DFT results

Compound; Space group; Case; Functional; Remark; ⁹¹Zr quadrupole coupling constant CQ [MHz]; Asymmetry of the EFG tensor; ∫(ρ↑ − ρ↓) dV over the atom's Voronoi cell [electrons]; PAW-sphere s spin population of the atom [electrons]; p-projected spin magnetization within the atom's PAW sphere [electrons]; d contribution to the site's PAW-sphere spin magnetisation [electrons]
monoclinic ZrO2; P21/c; Nb on Zr's site next to interstitial O, charge 0, spin 1/2, about C1 symmetry, nucleus: Zr with 8 O at 2.05 to 2.38 Å, 2.19 Å from the atom with the most spin; DFT-HSE06; this charge is never the stable one; 21.8; 0.62; -0.015; -0.003; -0.001; -0.011